Q: What does r2SCAN+U give for brannerite-type manganese metavanadate [C2/m]?
A: The G is 46 GPa and the modulus of elasticity is 117 GPa.

Task: estimate the PBEsol result for InNb₆Sb [Pm3̄].
Answer: G 51 GPa and modulus of elasticity 138 GPa

Q: What does PBEsol give for Fe3NiP10S2 [P-1]?
A: The G is 116 GPa and the modulus of elasticity is 278 GPa.

Q: What does r2SCAN give for LaCu9Zn4 [I4/mcm]?
A: The G is 35 GPa and the modulus of elasticity is 94 GPa.

Q: What does r2SCAN+U give for CuK₂O₂ [Immm]?
A: The G is 28 GPa and the modulus of elasticity is 72 GPa.

Task: estimate the r2SCAN+rVV10 result for GaSi2Se [P-3m1].
Answer: G 30 GPa and modulus of elasticity 74 GPa

Task: estimate the PBEsol result for Al₄LiNi₂ [R3̄m].
Answer: G 68 GPa and modulus of elasticity 170 GPa

Q: What does r2SCAN give for Cd₂ClP [I4̄2d]?
A: The G is 9 GPa and the modulus of elasticity is 26 GPa.

Q: What does PBEsol give for AlGa₂LaOP₄Zn [P3m1]?
A: The G is 51 GPa and the modulus of elasticity is 127 GPa.

Q: What does r2SCAN give for CaHg₂ [P6/mmm]?
A: The G is 20 GPa and the modulus of elasticity is 53 GPa.

Task: estimate the r2SCAN result for YIrH6 [F-43m].
Answer: G 31 GPa and modulus of elasticity 81 GPa

Task: estimate the r2SCAN result for Al₂Be₄O₇ [R3m].
Answer: G 138 GPa and modulus of elasticity 342 GPa